Computed values

calcium metagermanate wollastonite (#2) / HSE06, on the structure from r2SCAN, of the electrons alone, at long wavelengths / refractive index in HSE06 1.684 / birefringence in HSE06 0.027
BeCdSi2As4 (#82) / HSE06, on the structure from r2SCANh, of the electrons alone, at long wavelengths / refractive index in HSE06 3.174 / birefringence in HSE06 0.038
Sc2(SeO3)2(SeO4) (#14) / HSE06, on the structure from r2SCANh, of the electrons alone, at long wavelengths / refractive index in HSE06 1.754 / birefringence in HSE06 0.150
BaY2(SeO3)4 (#2) / HSE06, on the structure from r2SCANh, of the electrons alone, at long wavelengths / refractive index in HSE06 1.707 / birefringence in HSE06 0.100